DFT results

Q: What does r²SCAN+rVV10 give for a free-standing (101) film of 6 cation layers cut from tetragonal (P42/nmc) ZrO2 (indexed on a 3.6 × 3.6 × 5.2 Å cell, bare, doped with 1 N for O and 1 F for O per 45 Å² cell, dopants in the middle layers) (remark: not checked against measurements)?
A: The mean cation CN of N is 4, the average bond length d_avg at the N site is 2.130 angstrom, the mean net atomic charge of N from Bader analysis is -1.66 e, the mean cation CN of F is 4, the average bond length d_avg at the F site is 2.370 angstrom and the mean net atomic charge of F from Bader analysis is -0.82 e.